- YRhCuAu [Pmmm, orthorhombic]: r²SCAN interband imaginary permittivity ε″ at 3 eV 18, interband imaginary permittivity ε″ at 5 eV 5.1
- SbTe<sub>3</sub> [Pmmm, orthorhombic]: r2SCAN+rVV10 (remark: elastically unstable) volumetric mass density 6.68 g/cm3
- SrAuIn3 [I4mm]: r²SCAN enthalpy of formation -0.6 eV per atom
- Y<sub>2</sub>GaP [Cmcm, orthorhombic]: r²SCAN reflectivity at 450 nm 39 %, reflectivity at 550 nm 40 %, reflectivity at 633 nm 39 %, reflectivity at 650 nm 38 %
- CaMn7O12 [Im-3]: r2SCAN+U bare plasma frequency ω<sub>pl</sub> 2.79 eV, square root of the mean-square Fermi velocity 4.94 ×10⁵ m/s, ρ<sub>0λ</sub> product 31.6 ×10⁻¹⁶ Ω m², current spin polarization 100 %
- pyrochlore Mn<sub>2</sub>Sc<sub>2</sub>O<sub>7</sub>: r2SCAN+U bulk modulus B 225 GPa
- CuMo<sub>2</sub>O<sub>7</sub> [P2/c, monoclinic]: r²SCAN enthalpy of formation -1.8 eV per atom
- BaCeP<sub>2</sub> [R-3m, rhombohedral]: r2SCAN+rVV10 enthalpy of formation -1.5 eV per atom
- Ra<sub>2</sub>LaPtO<sub>6</sub> [Fm-3m, cubic]: r²SCAN occupation n_5d per La atom 1.5, La 5d-band center vs. E<sub>F</sub> (occupied states) -3.19 eV, occupation n_4f per La atom 0.3, La 4f-band center vs. E<sub>F</sub> (occupied states) -2.05 eV, occupation n_5d per Pt atom 7.3, Pt 5d-band center vs. E<sub>F</sub> (occupied states) -4.28 eV
- W2RhB2 [Immm]: r²SCAN interband imaginary permittivity ε″ at 0.5 eV 45, interband imaginary permittivity ε″ at 0.75 eV 40, interband imaginary permittivity ε″ at 1 eV 44, interband imaginary permittivity ε″ at 1.25 eV 38, interband imaginary permittivity ε″ at 1.5 eV 29, interband imaginary permittivity ε″ at 2 eV 32
- RbMgAlCl<sub>6</sub> [P-31c, trigonal]: r2SCAN+rVV10 mean Rb Bader volume 28.3 Å³, mean Mg Bader volume 5.4 Å³, mean Al Bader volume 4.2 Å³, mean Cl Bader volume 31.4 Å³
- Ta<sub>2</sub>Mn<sub>3</sub>Co [R-3m, rhombohedral]: r²SCAN worst-axis resistivity scaling figure of merit ρ<sub>0</sub> × λ 19.2 ×10⁻¹⁶ Ω m², current spin polarization -11 %
- La<sub>3</sub>Ge<sub>6</sub>N<sub>11</sub> [P4bm, tetragonal]: r²SCAN valence-band hole effective mass within the ab plane 3.2 m0, hole effective mass along the c axis 1.7 m0
- NaIn₂UCl₆ [R3, no. 146]: HSE06 maximum absolute site-projected moment within U spheres 2.71 Bohr magnetons
- SrSn2Se3 [P-3m1]: r2SCAN+rVV10 volume per atom 28 A^3/atom
- Ti<sub>3</sub>SnC<sub>2</sub> MAX phase: r²SCAN avg. Bader charge (Ti) 1.60 e, avg. Bader charge (Sn) -0.85 e, avg. Bader charge (C) -1.97 e